DFT results

r2SCAN predicts that an O atom (bonded to 1 Ga and 2 Zn; 3.10 Å from the defect) at an O vacancy holding two H (charge 0; as two H on metals; the missing O was bonded to 1 Ga and 3 Zn; nearest metals Ga at 1.8 Å, Zn at 2.0 Å, Zn at 2.7 Å, Zn at 2.8 Å and Zn at 3.1 Å) in non-crystalline Ga-Zn oxide of metal composition Ga:Zn = 1:5 (remark: not checked against measurements; a learned potential made the glass; with the core hole its sign may differ) has an initial-state O 1s core-level binding energy shift relative to the O average in the defect-free film of -0.28 eV and an initial-state ΔBE(O 1s) vs. the same atom without the defect of 0.22 eV.